DFT results

[DFT-r2SCAN] Ru5Pt (space group P-62m), (10-11) surface, ending in half a plane of Ru over Ru, Ru and Pt: direction-averaged surface stress (tensile positive) = 3.5 N/m